compound  symmetry  system  method  remark  initial-state O 1s binding-energy shift from the perfect crystal (one atom 2.0 Å from the defect's centre, the lower in value of 2 sorts there) [eV]  initial-state O 1s binding-energy shift from the perfect crystal (one atom 2.0 Å from the defect's centre, the higher in value of 2 sorts there) [eV]  initial-state O 1s binding-energy shift from the perfect crystal (one atom 2.1 Å from the defect's centre, the lower in value of 2 sorts there) [eV]  initial-state O 1s binding-energy shift from the perfect crystal (one atom 2.1 Å from the defect's centre, the higher in value of 2 sorts there) [eV]  initial-state O 1s binding-energy shift from the perfect crystal (one atom 3.1 Å from the defect's centre, the 3rd highest in value of 3 sorts there) [eV]  initial-state O 1s binding-energy shift from the perfect crystal (one atom 3.1 Å from the defect's centre, the 2nd highest in value of 3 sorts there) [eV]
monoclinic HfO₂  P2₁/c, No. 14  Rh at the Hf position (Rh_Hf), in the q = -3 charge state  r²SCAN  such values missed their lab check  -0.63  -0.57  -0.64  -0.42  -1.21  -1.13